Computed values

Al3InN2AsP (Pm) by DFT-LDA (remark: doubtful: it includes the strain energy of another functional's geometry) → mixing energy relative to InAl3N2P2 and InAl3N2As2 in the Pm structure 1.443 meV/atom